- Nb7W6O30 [P3]: HSE06 calculated band gap 0.00 eV
- half-Heusler HfPtPb [F-43m]: PBEsol (remark: doubtful) mean electronic relative permittivity 19.74, long-wavelength refractive index (mean over directions) 4.443
- Ba4RuAu [C2/m]: r2SCAN volume 44.5 Å³ per atom
- hexagonal Nb₄TiC₃ [P6₃/mmc], at 8 gigapascals: r2SCAN density of states within about 0.4 eV of the Fermi level 0.613 states/eV per atom
- tetragonal FePt₆Zn [P4/mmm]: WC (remark: doubtful) magnetocrystalline anisotropy (positive for an easy axis) 0.028 meV/atom, magnetocrystalline anisotropy per volume (positive for an easy axis) 0.308 MJ/m³
- ZrTaSe2Te2 [P-3m1], at 1.5 GPa: optB86b-vdW calculated band gap 0.00 eV
- tetragonal SrCaHf₂O₆ [I4̄2m]: PBEsol formation energy -3.48 eV per atom
- β-W: r2SCAN density of states within about 0.2 eV of the Fermi level 0.285 states/eV per atom
- CsRhSe2 [R-3m]: PBEsol volume 24.7 Å³ per atom
- La5Zn2Sn [I4/mcm]: PBEsol density of states within about 0.4 eV of the Fermi level 1.269 states/eV per atom, shear modulus (Hill average) 17.16 GPa, Young's modulus (Hill average) 45.66 GPa, elastic constant C11 73.22 GPa, elastic constant C12 29.87 GPa, elastic constant C13 33.05 GPa
- monoclinic K₂AuCuSe₂ [C2/m]: PBEsol shear modulus (Hill average) 6.45 GPa, Young's modulus (Hill average) 17.32 GPa, Poisson's ratio (Hill average) 0.343, longitudinal speed of sound in a polycrystal 2.441 km/s, transverse speed of sound in a polycrystal 1.194 km/s
- TaTi6 [I4/mmm]: PBEsol volume 16.7 Å³ per atom
- monoclinic RuInO₄ [P2₁/c], (001) in-plane biaxial strain of +3%: PBEsol (remark: doubtful) energy relative to the unstrained cell 15.59 meV/atom, mean in-plane stress, positive in tension 7.313 GPa
- tetragonal Al₃PAs₂ [I4̄m2], fixed Ga₃PAs₂ cell: SevenNet-0+D3(BJ) (machine-learned potential) (remark: without LO-TO splitting) highest zone-center phonon 407 cm⁻¹
- Ge3SeTe2 [P3m1]: vdW-DF3-opt2 calculated band gap 0.57 eV
- orthorhombic Ge₂SnS₃ [Pmmn]: HSE06 (remark: doubtful: it includes the strain energy of another functional's geometry) formation energy -0.21 eV per atom
- CaPdGa4 [Cmcm]: PET-OMat-S (machine-learned potential) (remark: without LO-TO splitting) highest zone-center phonon 221 cm⁻¹
- C4H5PO4S [P-1]: r²SCAN+rVV10 volume 11.7 Å³ per atom
- ilmenite-type ZnGeO₃ [R3̄], under +1.5% shear between [0001] and [11̄00]: rigid-ion Morse (force field) energy relative to the unstrained cell 0.386 meV/atom, shear stress 0.835 GPa
- tetragonal Ta₄Mo₃W [P4/mmm], fixed Ta₄Nb₃W cell: r²SCAN-L density of states within about 0.2 eV of the Fermi level 0.841 states/eV per atom
- 1T-TiS₂ [P3̄m1], under +3% shear between [11̄00] and [112̄0]: v2-sregTM density of states within about 0.2 eV of the Fermi level 0.097 states/eV per atom
- hexagonal YAuO₂ [P6₃/mmc], uniaxial strain ε = -1.5% along [112̄0]: HSE06@PBE calculated band gap 3.31 eV
- monoclinic Na₂ScBiSe₂S₂ [P2/m], (001) in-plane biaxial strain of +1.5%: SevenNet-0+D3(BJ) (machine-learned potential) energy relative to the unstrained cell 2.690 meV/atom, mean in-plane stress, positive in tension 1.238 GPa
- tetragonal V₃Rh₂Pt [P4/mmm]: rSCAN volume 13.6 Å³ per atom